Simulation summary

Q: What does r2SCAN+rVV10 give for an unsupported 5-cation-layer (100) slab cleaved from ferroelectric o-ZrO2 (Pca21) (polar axis along c, clean surfaces) (remark: not checked against measurements; it may have no barrier to the lower form; only metastable)?
A: The polar displacement at the film center normalized to the bulk value (along the bulk polar direction) is 65 %, the in-plane cation–anion polar displacement magnitude δ∥ at the film center is 0.189 Å and the abs. OOP polar displacement, cations vs. anions, film center is 0.000 Å.